Calculated properties

AgTl2KCl4 (Imma) / r2SCAN+rVV10 / nearest neighbours (Ag–Cl) 2.78 Å / nearest neighbours (K–Cl) 3.01 Å / nearest neighbours (Tl–Cl) 3.09 Å
VRh3Na4S8 (R-3m) / r²SCAN / nearest neighbours (Rh–S) 2.40 Å / nearest neighbours (V–S) 2.46 Å / nearest neighbours (Na–S) 2.80 Å
BaTi2Nb2O6 (P4/mmm) / r2SCAN+U / nearest neighbours (Ti–O) 1.96 Å / nearest neighbours (Nb–O) 2.05 Å / nearest neighbours (Ba–O) 2.87 Å
NpTlLiCl6 (P-31c) / r2SCAN+rVV10 / nearest neighbours (Li–Cl) 2.57 Å / nearest neighbours (Np–Cl) 2.61 Å / nearest neighbours (Tl–Cl) 3.14 Å
SrScGa (P4/nmm) / r²SCAN / nearest neighbours (Sc–Ga) 2.81 Å / nearest neighbours (Sr–Ga) 3.23 Å
K6WAs4 (P63mc) / r2SCAN+rVV10 / nearest neighbours (W–As) 2.39 Å / nearest neighbours (K–As) 3.30 Å
L21 AlHfPd2 / r²SCAN / nearest neighbours (Pd–Al) 2.77 Å / nearest neighbours (Pd–Hf) 2.77 Å
BiAgF4 (I41/amd) / r²SCAN / nearest neighbours (Bi–F) 2.38 Å / nearest neighbours (Ag–F) 2.53 Å
AgCe3K4S8 (R-3m) / r2SCAN+rVV10 / nearest neighbours (Ce–S) 2.76 Å / nearest neighbours (Ag–S) 2.86 Å / nearest neighbours (K–S) 3.13 Å
LiSrSnN (I4mm) / r²SCAN / nearest neighbours (Li–N) 1.93 Å / nearest neighbours (Sn–N) 2.07 Å / nearest neighbours (Sr–N) 2.69 Å
PdMoHf2 (Fm-3m) / r²SCAN / nearest neighbours (Hf–Mo) 2.85 Å / nearest neighbours (Hf–Pd) 2.85 Å
C7H8ClN3O4 (Cc) / r2SCAN+rVV10 / nearest neighbours (C–C) 1.37 Å / nearest neighbours (C–Cl) 1.78 Å
K3Ag2MgF9 (P4/mmm) / r²SCAN / nearest neighbours (Mg–F) 1.93 Å / nearest neighbours (Ag–F) 2.10 Å / nearest neighbours (K–F) 2.88 Å
TmDy2CeN4 (P2/m) / r²SCAN / nearest neighbours (Tm–N) 2.43 Å / nearest neighbours (Dy–N) 2.44 Å / nearest neighbours (Ce–N) 2.45 Å
C15H15I2NO4S2 (P-1) / r2SCAN+rVV10 / nearest neighbours (C–H) 1.09 Å / nearest neighbours (C–O) 1.35 Å / nearest neighbours (C–C) 1.37 Å / nearest neighbours (C–N) 1.45 Å / nearest neighbours (C–S) 1.72 Å / nearest neighbours (C–I) 2.06 Å
InRhMg6 (R-3m) / r²SCAN / nearest neighbours (Mg–Rh) 2.75 Å / nearest neighbours (Mg–Mg) 2.76 Å / nearest neighbours (Mg–In) 3.00 Å
HfSc2K2Se6 (C2/m) / r2SCAN+rVV10 / nearest neighbours (Hf–Se) 2.67 Å / nearest neighbours (Sc–Se) 2.71 Å / nearest neighbours (K–Se) 3.24 Å
CuTlCsCl6 (C2) / r2SCAN+rVV10 / nearest neighbours (Cu–Cl) 2.28 Å / nearest neighbours (Tl–Cl) 2.51 Å / nearest neighbours (Cs–Cl) 3.38 Å
BaMgPdZn2 (Imm2) / r²SCAN / nearest neighbours (Mg–Pd) 2.68 Å / nearest neighbours (Pd–Zn) 2.69 Å / nearest neighbours (Ba–Pd) 3.37 Å
MoK2Cl2F4 (C2/m) / r2SCAN+U / nearest neighbours (Mo–F) 1.94 Å / nearest neighbours (Mo–Cl) 2.44 Å / nearest neighbours (K–F) 2.69 Å
Rb2Te (P63/mmc) / r2SCAN+rVV10 / nearest neighbours (Rb–Te) 3.50 Å / nearest neighbours (Rb–Rb) 3.90 Å
InSr2Ge (P21/m) / r²SCAN / nearest neighbours (In–Ge) 2.81 Å / nearest neighbours (Sr–Ge) 3.33 Å
V4Co5Sb5 (I-4) / r²SCAN / nearest neighbours (V–Co) 2.35 Å / nearest neighbours (Co–Sb) 2.44 Å
Mg4Ni3Sn8 (P-4m2) / r²SCAN / nearest neighbours (Ni–Sn) 2.55 Å / nearest neighbours (Mg–Ni) 2.68 Å / nearest neighbours (Mg–Sn) 3.00 Å
PtMgO3 (R3c) / r²SCAN / nearest neighbours (Mg–O) 2.00 Å / nearest neighbours (Pt–O) 2.03 Å
La8Rh3Au3N (R-3m) / r²SCAN / nearest neighbours (La–N) 2.66 Å / nearest neighbours (La–Rh) 2.89 Å / nearest neighbours (La–Au) 3.10 Å
Al12RhMg16 (R3m) / r²SCAN / nearest neighbours (Mg–Rh) 2.56 Å / nearest neighbours (Al–Al) 2.61 Å / nearest neighbours (Mg–Al) 2.85 Å / nearest neighbours (Mg–Mg) 2.93 Å
Ir3Y2Ge (P63/mmc) / r²SCAN / nearest neighbours (Ir–Ge) 2.59 Å / nearest neighbours (Y–Ir) 2.97 Å
YCoPdSi2 (I-4m2) / r²SCAN / nearest neighbours (Co–Si) 2.38 Å / nearest neighbours (Pd–Si) 2.38 Å / nearest neighbours (Y–Si) 3.09 Å
CrCeRb2O4 (P-3m1) / r2SCAN+U / nearest neighbours (Cr–O) 2.17 Å / nearest neighbours (Ce–O) 2.36 Å / nearest neighbours (Rb–O) 2.83 Å
La6Si2ON (Fm-3m) / r²SCAN / nearest neighbours (La–N) 2.48 Å / nearest neighbours (La–O) 2.51 Å / nearest neighbours (La–Si) 3.52 Å
Hf3AlC2 MAX phase (P63/mmc) / r²SCAN / nearest neighbours (Hf–C) 2.23 Å / nearest neighbours (Hf–Al) 3.01 Å